Computed values

| Crystal | Case | Method | Remark | Core-level In 3d binding-energy shift (relative to its element's mean in the defect-free film) [eV] |
|---|---|---|---|---|
| a-InGaZnO4 (cooling rate 3 K/ps) | In atom (with a share of the trapped electrons; neighbours O at 2.13, 2.15 and 2.16 Å; nearest metal Ga at 2.60 Å; 2.11 Å from the defect) at an O vacancy holding one H (charge -1; as H on metal; the missing O was bonded to 1 Ga and 3 Zn; nearest metals Zn at 2.0 Å, Ga at 2.0 Å, In at 2.1 Å, Zn at 2.8 Å and Ga at 2.9 Å) | HSE06 ΔSCF on r2SCAN geometries | not checked against measurements; a learned potential made the glass; metals trap two of the electrons, and in HSE06 such forms are almost never as stable as charge +1; without the cell's charged background, about 0.2 eV higher per unit of positive charge | -0.07 |